Simulation summary

amorphous mixed oxide of indium, gallium and zinc in the atomic proportions 1:1:4, O atom (bonded to 1 In, 1 Ga and 2 Zn at 1.89 to 2.38 Å), defect-free, melt-quenched sample 3 by HSE06 on r²SCAN geometries (remark: such values missed their lab check; a learned potential made the glass) → NQCC C_Q for ¹⁷O 3.00 MHz
low-density non-crystalline InGaZnO4 (mass density 4.75 g/cm³), O atom (bonded to 1 In, 1 Ga and 1 Zn; 2.90 Å from the defect) at an O vacancy (charge 0; the missing O was bonded to 1 In and 2 Ga; nearest metals Ga at 1.5 Å, In at 1.9 Å, Ga at 2.7 Å, Zn at 3.2 Å and Zn at 3.3 Å) by LAK on r²SCAN geometries (remark: such values missed their lab check; a learned potential made the glass) → NQCC C_Q for ¹⁷O 4.86 MHz
the reaction Mo(CH2CHCH2)4(g) + 24 N2O(g) → Mo(s) + 12 CO2(g) + 10 H2(g) + 24 N2(g) by RPBE//rev-vdW-DF2 (remark: this method missed its lab check, putting depositions too far uphill) → electronic energy change of the reaction, ΔE -57.41 eV, ΔG_rxn (200 °C, each gas at 1 bar) -74.28 eV, ΔG_rxn (300 °C, each gas at 1 bar) -77.20 eV, ΔG_rxn (400 °C, each gas at 1 bar) -80.19 eV
Sn interstitial inside the layer of free-standing monolayer 1T-SnSe2 by r²SCAN+rVV10 + spin-orbit coupling (remark: depends on the cell's size; the same atoms are lower as another defect; such values missed their lab check) → (0/+1) thermodynamic transition level above the valence band edge 0.67 eV, (0/+1) thermodynamic transition level below the conduction band edge 0.40 eV, (+1/0) charge transition level relative to the vacuum level -5.62 eV
the aqueous cleavage of the Si-Si bond of Si(BH3⁻)(SiH3)(OH)-SiH3 (a cluster model of silicon with boron) by water, 3 further explicit waters, in pure water, direct path with no adduct by ωB97M-V/C-PCM//B3LYP-D4 (remark: this method missed its lab check) → effective activation Gibbs energy at 25 °C (maximum rise above the lowest preceding minimum, reactants included) 111.8 kJ/mol, lg(k/s⁻¹) per bond from Eyring theory in pure H2O at 25 °C -6.8
hydrogen-free silicon oxycarbide glass with 9 atomic percent carbon (simulated as Si42C10O64), reaction Si-O + HF → Si-F + H-O of one molecule with one Si-O bond, reaction product at one 1.67 Å bond chosen for a low-energy saddle point, where the attacked Si had 4 O neighbours and the leaving O had 2 Si, its other bond lying at 133° to this one by r²SCAN+rVV10 (remark: the glass is a bond-switching model) → Si···O separation of the attacked centre and the leaving atom 3.17 Å, distance between the attacked Si and the F of the molecule 1.59 Å, interatomic distance between the reacting molecule's F and the migrating H 2.00 Å, r(leaving O···transferred H) 0.96 Å
*CH3O → *CH3 + *O on the Al/Ni-terminated NiAl(110) facet by harmonic transition-state theory on rev-vdW-DF2 (remark: this method missed its lab check on barriers) → log10(k_f/s⁻¹) at 200 °C -1.7, log10(k_f/s⁻¹) at 300 °C 0.9, log10(k_f/s⁻¹) at 400 °C 2.7, log10 of the reverse reaction rate per site in s⁻¹ at unit coverages and 300 °C -1.4
P21/c monoclinic phase of ZrO2 with La dopants at 12.5% of cation sites and charge-neutralizing O vacancies at 3.12% of sites, ε_xx = ε_yy = -2% referred to the polar phase's (001) plane, this phase's own lowest-energy orientation, one SQS realization, Zr28La4O62 by r²SCAN+rVV10 → average Bader charge of La 2.14 e, average Bader charge of Zr 2.67 e, average Bader charge of O -1.34 e
double vacancy of adjoining Mo and Te sites in an unsupported 2H-phase MoTe2 monolayer by HSE06 hybrid DFT (remark: not checked against measurements) → formation energy when neutral (from bcc Mo and solid Te) 4.92 eV, neutral-state formation energy at the Mo-rich chemical potential limit 4.42 eV, neutral-state formation energy at the Te-rich chemical potential limit 3.92 eV
wurtzite AlN with Be on 8.33% of the cation sites and Zr on 8.33% of the cation sites, stress-free, one quasi-random Al40Be4Zr4N48 cell by DFT-LDA (remark: the same calculation in r2SCAN+rVV10 missed its lab check) → ε∞ (E ⊥ c) 4.96, ε∞ (E ∥ c) 5.26
C2H5* fragmentation step giving CH3* + CH2* on an IrAl(110) slab with an Al/Ir mixed termination by harmonic transition-state theory on optB88-vdW//rev-vdW-DF2 (remark: the same calculation in rev-vdW-DF2 missed its lab check on barriers) → log10(k_f/s⁻¹) at 200 °C -4.6, log10(k_f/s⁻¹) at 300 °C -1.6, log10(k_f/s⁻¹) at 400 °C 0.5, log10 of the reverse reaction rate per site in s⁻¹ at unit coverages and 300 °C 1.3
P at the Σ9 symmetric tilt grain boundary with [1-10] tilt axis and (114) habit plane in fcc Rh, X_Rh substitutional at the GB, distance to GB plane 1.4 Å, one X atom per 1.23 nm² by r2SCAN meta-GGA (remark: this method missed its lab check) → solute segregation energy, referenced to a substitutional site in bulk Rh (negative values favour segregation) -0.80 eV
C11b MoSi2(110) / Si-terminated fluorite NiSi2(111) junction, stack given from the bottom up, 3/4 in-plane cell matching, maximum strain 1.5%, parallel close-packed rows by RPBE (remark: the same calculation in r2SCAN missed its lab check; an idealized interface; a lower structure may exist) → work of adhesion per unit area for NiSi2 atop MoSi2 1.76 J/m^2
clean (11-20) face of GaN, reaction SiH4(g) → SiH3* + H* (dissociative adsorption; SiH3 goes to the N atom and H to the Ga atom) at two bonded surface atoms (bare Ga and bare N), surface supercell of 1.14 nm² by transition-state theory on ωB97M-V//r²SCAN+rVV10 (remark: r2SCAN+rVV10 missed its lab check on barriers) → log10(rate/s⁻¹) per free site from the gas at 1 Torr, 700 °C 2.6, log10(rate/s⁻¹) per free site from the gas at 1 Torr, 900 °C 2.6, log10(rate/s⁻¹) per free site from the gas at 1 Torr, 1100 °C 2.6, log10 k (s⁻¹) for barrier crossing from the adsorbed state, 700 °C 10.9, log10 k (s⁻¹) for barrier crossing from the adsorbed state, 900 °C 11.2, log10 k (s⁻¹) for barrier crossing from the adsorbed state, 1100 °C 11.5
TiN(001)/a-HfO2/TiN(001) MIM structure, O atom (bonded to 3 Hf at 2.01 to 2.27 Å; 1.7 Å from the defect's centre; 3.5 Å into the amorphous HfO2 from the electrode's outer plane) at an O vacancy (2.0 Å into the amorphous HfO2 from the electrode's outer plane) in a stack by PBEsol ΔSCF on r²SCAN geometries (remark: atoms' shifts narrowly missed their lab check; one small model of the interface; the stack has a lower, rebuilt form) → O 1s binding energy shift with respect to the same atom without the defect 0.70 eV, initial-state component of the O 1s CLS vs. the same atom in the defect-free cell 0.90 eV, O 1s chemical shift due to final-state effects, relative to the same atom in the defect-free system -0.20 eV
gaseous FeCp2, name: bis(cyclopentadienyl)iron by binary-encounter-Bethe (BEB) theory on Hartree-Fock orbitals with an ωB97M-V threshold (remark: not checked against measurements; its ionization threshold is unsure; Hartree-Fock's electronic state may differ from DFT's; may be too high, from the shift of the highest orbital) → electron-impact ionization rate constant (Maxwellian EEDF, T_e = 2 eV) 4.8e-15 m³/s, electron-impact ionization rate constant (Maxwellian EEDF, T_e = 3 eV) 2e-14 m³/s, electron-impact ionization rate constant (Maxwellian EEDF, T_e = 5 eV) 7.4e-14 m³/s, electron-impact ionization rate constant (Maxwellian EEDF, T_e = 10 eV) 2.6e-13 m³/s
fragmentation of a free MgS molecule into Mg⁺ + S⁻ by inelastic electron scattering by ωB97M-V//ωB97X-D3(BJ) (remark: not checked against measurements) → thermochemical threshold at 0 K 7.53 eV
clean Si(001)-2×1, with its top layer of Ge, reaction Ge2H6(g) → GeH3* + GeH3* (dissociative adsorption; the two halves go to facing atoms of two dimer rows) at whichever two nearby dimer atoms give the lowest path (bare Ge and bare Ge), 2.36 nm² cell by r²SCAN+rVV10 (remark: not checked against measurements) → E_ads of the unreacted molecule (negative = bound) -0.63 eV, reaction energy from separated reactants to product -1.50 eV, reaction energy ΔE, separated reactants → product, at the most favorable site found -2.01 eV
Al-terminated A15 Mo3Al(111) with a flat, clean surface, smallest surface unit cell by r2SCAN meta-GGA → outermost interlayer spacing change (+ expansion, − contraction) 7.6 %
oxygen vacancy with 2 incorporated hydrogen atoms near the interface of amorphous HfO2 on amorphous InGaZnO4, within non-crystalline HfO2, 5.7 Å from interface no. 1 by TASK (remark: one site in one model; shallow levels aren't counted; the passivant doesn't stay bonded at the defect; includes a wider rearrangement of the stack) → Fermi-level-independent charge state in the band gap of amorphous InGaZnO4 4 e
gas-phase elimination of an atomic bromine anion from FeBr2(CO)2⁻ to leave FeBr(CO)2 by ωB97M-V//ωB97X-D3(BJ) (remark: not checked against measurements; a ground state's spin is unsure) → dissociation energy at 0 K 2.10 eV
RuHCl(CO)3(ads) on RuAl(100) with Al termination by rev-vdW-DF2 (remark: some starts fell apart, so it may be short-lived) → adsorbate Ru–Cl bond length 2.55 Å, adsorbate Ru–H bond length 1.66 Å
non-crystalline AlN, reaction Al-N + H2 → Al-H + H-N of one molecule with one Al-N bond, at one 2.04 Å bond picked for a low transition state, with the attacked Al bonded to 4 N, and the leaving N to 4 Al at angles of 87°, 114° and 116° to the bond, at the transition state by r²SCAN+rVV10 (remark: a learned potential made the glass) → Bader charge on the attacked Al atom 2.39 e, partial charge (Bader) on the leaving N -2.24 e, Bader effective charge of the attacking H atom from the molecule -0.33 e, partial charge (Bader) on the transferred H 0.15 e
*AlH(CH3)Cl → *AlH(CH3) + *Cl on the Al/Rh-terminated RhAl(110) facet by r²SCAN+rVV10//rev-vdW-DF2 (remark: the same calculation in rev-vdW-DF2 missed its lab check) → E_a from the adsorbed reactant 0.05 eV, transition-state level on the energy profile, with the gas-phase reactant as zero -2.93 eV